formula, space group, case, method, remark, result, experiment
SnMg2GeO6, C2/m, -, MACE-MPA-0 (machine-learned potential), -, volume per atom 10.4 Å3/atom, -
Pd8Ge2Bi, C2/m, -, SevenNet-0 (machine-learned potential), without LO-TO splitting, top zone-centre optical mode 208 1/cm, -
HfSnPtSe6, R3, at 4 GPa, HSE06+D3, -, relative volume change -11.35 %, -
barium aluminum niobate (Ba2AlNbO6), Fm-3m, -, HSE06, -, calculated lowest direct band-gap energy E_dir 4.621 eV; modulus of rigidity (Hill average) 104.3 GPa; E_VRH 261.4 GPa; second-order elastic constant C11 267.3 GPa; second-order elastic constant C12 130.9 GPa; second-order elastic constant C44 138.7 GPa, -
rock salt titanium(IV) carbide, -, -, PET-MAD-S 1.6 (machine-learned potential), -, v_L (polycrystal) 9.994 km/s; transverse sound velocity v_t of the polycrystalline aggregate 6.053 km/s; Debye temperature (elastic) 916.9 K, "longitudinal speed of sound = 10.03 km/s (298 K), transverse speed of sound = 6.1 km/s (ceramic, 96% dense, pulse-echo ultrasonic), Debye temperature = 940 K (from elastic constants)"
MgHg3CdTe5, R3m, -, PBEsol, -, formation energy from the elements -0.32 eV atom⁻¹, -
Ti2WZr2C5, R-3m, "R-3m ordering, 25% unlike pairs", r2SCAN, -, "near-Fermi-level density of states (DOS, window half-width ≈ 0.4 eV) 0.228 states/eV per atom; relative energy taking the R-3m atomic ordering with 0% unlike-species pairs as zero 6.011 meV per atom", -
PdSi2, C2/m, -, OFR2, -, calculated band gap E_g 0.00 eV, -
K2ScInO4, P-6m2, -1% biaxial strain in the (0001) plane, HSE06, -, calculated band gap E_g 4.12 eV, -
AlPb4Ca5, P4/mmm, -, r2SCAN+SOC, -, volume per atom 28.8 Å3/atom, -
NbAlLu2O7, Cm, "+1.6% biaxial strain in (001), no Poisson relaxation", PBEsol, doubtful, CBM effective mass 2.70 m₀, -
MoCr4Hf2Ta, Pmmm, -, r2SCAN, -, volume per atom 15.1 Å3/atom, -